First-principles data

TASK gives SrCaSCl2 (P2/m) a CBM effective mass of 0.77 m_e.
HSE06 gives Ga4AlAs3Sb2 (Imm2) a cell volume per atom of 25.2 A^3/atom.